First-principles data

When Ca-doped antipolar orthorhombic Pbca HfO2 with 3.12% Ca on the cation sites and 1.56% charge-compensating O vacancies on the O sites (clamped to the polar phase's (001) plane at +2% biaxial strain, in its own lowest orientation, one quasi-random Hf31CaO63 cell) is calculated with LDA (remark: not checked against measurements), the energy relative to the polar orthorhombic Pca2_1 film is -30.2 meV per formula unit.
When an ordered monolayer of the phosphonic acid C4H11O3P (R-PO(OH)2 → RPO3* + H2, R = butyl) on adsorbate-free Co(0001) surface (4.76 molecules per nm², 1 per cell) is calculated with rev-vdW-DF2 (remark: this kind of calculation missed its lab check; such tilts were far too large), the chain tilt angle from the surface normal is 41 deg.
When Ir/Cu(111) (single adatom, B step, triangular microfacet) is calculated with GGA-PBEsol (remark: the same calculation in r2SCAN+rVV10 missed its lab check on metal adatoms; the adatom is metastable, as it's lower once it enters or rearranges the surface), the energy change on adsorbing a free atom at the step's foot (negative if bound) is -6.301 eV.
When the O_{N}-B_{Si} associate in beta-silicon nitride (charge 0, on the N site with 3 Si at 1.73 Å) is calculated with r²SCAN, the average Bader charge of 2 Si atoms 3.5 Å from the defect center is 3.08 e, the average Bader charge of 2 N atoms 3.5 Å from the defect center is -2.32 e, the average Bader charge of 2 N atoms 3.6 Å from the defect center is -2.31 e, the atoms-in-molecules (AIM) charge of one nitrogen atom 3.8 Å from the defect's center is -2.32 e and the atoms-in-molecules (AIM) charge of one nitrogen atom 3.9 Å from the defect's center is -2.32 e.
We ran ωB97M-V//ωB97X-D3(BJ) on the gas-phase ion-pair formation e⁻ + AsO2Br → AsOBr⁺ + O⁻ + e⁻ (remark: not checked against measurements; unsure, as CCSD(T) disagrees) and found that its thermodynamic threshold energy at 0 K is 11.66 eV.
We ran optB88-vdW//rev-vdW-DF2 on an adlayer of EtCp on Ni-terminated δ-Ni2Si(100) (axes b < a < c) (1.57 nm² cell) (remark: not checked against measurements) and found that its integral formation energy per adsorbate at 0.6 nm⁻², CH4(g)/H2(g) references is 5.40 eV, its integral formation energy per adsorbate at 1.3 nm⁻², CH4(g)/H2(g) references is 5.43 eV, its integral formation energy per adsorbate at 1.9 nm⁻², CH4(g)/H2(g) references is 5.49 eV, its integral formation energy per adsorbate at 2.5 nm⁻², CH4(g)/H2(g) references is 5.65 eV and its integral formation energy per adsorbate at 3.8 nm⁻², CH4(g)/H2(g) references is 6.32 eV.
When Sb_Se in free-standing monolayer 1T-PtSe2 is calculated with dielectric-dependent range-separated hybrid r2SCAN, the upper limit of the stable charge-state range is 1 e and the lowest accessible stable charge state q is -1 e.
When an In atom (bonded to 5 O at 2.08 to 2.29 Å) in InGaZnO4 with an amorphous structure (defect-free, quenched sample 1) is calculated with LAK on r2SCAN geometries (remark: such values missed their lab check, which had only other elements; a learned potential made the glass), the QCC C_Q for In-115 is 263 MHz.
When B20-structured CoSi(001) / TiN(111) (Ti-terminated) coincidence interface containing interstitial B (one solute atom per 1.15 nm², matched at 6:15 surface cells, rotated by 0°, TiN strained by 1.5% and -2.4%) is calculated with r²SCAN (remark: not checked against measurements; an idealized interface, with no sites tried inside the TiN; the host has moments that may be an artifact; the interface was relaxed in a higher electronic state; the conductor would break within itself first), the interstitial-solute segregation energy to the CoSi fracture surface from bulk CoSi (negative for favorable segregation) is -2.08 eV.
We ran rev-vdW-DF2 on Ta(CH3O)2 on Si-terminated TaSi2(10-12) (remark: this method missed its lab check) and found that its formation energy referenced to solid Ta and gas-phase CH4, H2O and H2 is -0.39 eV.
We ran r2SCAN on r2SCAN+rVV10 geometries on a surface O atom (bonded to 2 Al, and to Si of the adsorbate; 0.2 Å above the adsorbate-free surface's top heavy atom) beside reacted SiMeCl3 (split into CH3Cl2Si (on Al and O) and Cl (on Al)) on clean (0001) face of Al2O3 in the alpha phase (coverage 0.73 per nm²) (remark: other products may be lower) and found that its Bader charge on O in the ground state is -1.66 e and its Bader charge of O with the core hole (hole charge included) is -0.97 e.
We ran r²SCAN on wurtzite Al0.67Sc0.33N alloyed with Ca at 8.33% of the metal sites and O at 8.33% of the non-metal sites (stress-free, one quasi-random Al28Sc16Ca4N44O4 cell, single domain) (remark: not checked against measurements) and found that its elastic constant C11 is 267 GPa, its elastic constant C12 is 142 GPa, its elastic constant C13 is 125 GPa, its elastic constant C33 is 200 GPa and its elastic constant C44 is 90 GPa.